1. Ag₂HgGeTe₄ (space group I4̄, No. 82): r²SCAN mass per unit volume 6.42 g cm⁻³, energy relative to competing phases -10 meV/atom, crystal binding energy relative to isolated atoms 2.52 eV/atom
2. GdV₆Ge₆ (space group P6/mmm, No. 191): r²SCAN mass per unit volume 7.46 g cm⁻³, energy relative to competing phases 13 meV/atom, crystal binding energy relative to isolated atoms 4.71 eV/atom, DOS at EF 0.29 per eV per atom